Computed values

GFN1-xTB (tight binding) run on ZrS2 in P42/nmc finished: energy relative to the Fm-3m structure = -31.02 meV/atom